DFT results

Ca2Ni3O8 (space group C2/m) by r²SCAN+U+rVV10 → bulk modulus B 151 GPa
Ba2Pd6Si (space group R-3m), (11-20) surface by r2SCAN → E_surf 0.9 J m⁻²
Sc2ZrN2 (space group P-3m1, no. 164), (10-11) face by r²SCAN+rVV10 → work function φ 3.0 eV
KAlTe2 (space group I4/mcm, no. 140) by r2SCAN → bulk modulus B 21 GPa
Ti11Mo5N15 (space group P4mm), temperature: 1600 by PET-MAD, by classical dynamics → mean CLTE, 300 K to 1600 K (MD, universal potential) 9.6 ×10⁻⁶ K⁻¹
SiAs4Se8 (space group F-43m), (110) surface by r²SCAN+rVV10 (remark: perhaps lowered by a distortion) → E_surf 0.3 J m⁻²
Pa3AsN4 (space group R-3m, no. 166) by r2SCAN → net spin moment 0.0 μ_B/atom
MgB2N2 (space group R-3m) by HSE06 → theoretical minimum direct band gap 5.58 eV
V3(PO4)2 (space group R-3m) by r²SCAN+U → net spin moment 0.0 μ_B/atom
zinc-blende CuBr, (331) face by r²SCAN+rVV10 (remark: may be polar) → E_surf 0.2 J m⁻²
CaGa2SiAs4 (space group I-42m, no. 121) by HSE06 → theoretical minimum direct band gap 0.74 eV, theoretical Eg (with SOC) 0.69 eV
Lu2Bi2Hf3O12 (space group P-1, no. 2) by r2SCAN → net spin moment 0.0 μ_B/atom
KH2S3 (space group P1) by r²SCAN+rVV10 → density 1.73 g/cc, energy relative to competing phases 38 meV atom⁻¹, cohesive energy 2.94 eV/atom
Sc5SiSb4 (space group Cmcm, no. 63), (010) face by the study of adsorption in HSE06 (starting from r²SCAN's structures) (remark: on one of two sides that nearly tie) → HSE06 adsorption energy of O -0.25 eV
Ti2Pd5 (space group C2/c, no. 15), (111) face by r2SCAN → work function φ 4.5 eV
NaBaTiTaO6 (space group F-43m) by HSE06 → mean atomic volume 12 Å³/atom
Ni26Pt5AuGe31B (space group Pm, no. 6) by r2SCAN → bulk modulus B 149 GPa
Hf3Mo9N16 (space group P2/m, no. 10) by r2SCAN → mean atomic volume 11 Å³/atom
TlAgMgCdSe4 (space group P2221) by r2SCAN → modulus of rigidity 14 GPa, Young's modulus of elasticity 38 GPa
Er2GeI2 (space group R-3m, no. 166) by optB86b-vdW → mean atomic volume 31 Å³/atom
Mg6O5(O2) (space group P4/mmm, no. 123) by r2SCAN → net spin moment 0.0 μ_B/atom
LaAlI6 (space group P-1, no. 2) by HSE06 → theoretical bandgap energy 3.7 eV
double perovskite Ba2NiMoO6, (331) face by r²SCAN+U (remark: may be polar) → E_surf 1.2 J m⁻²
MgAl3PTe4 (space group P1, no. 1) by evGW0 → theoretical bandgap energy 3.2 eV